- YCl3 [Pmmn]: rev-vdW-DF2 median energy of the optical transitions 7.990 eV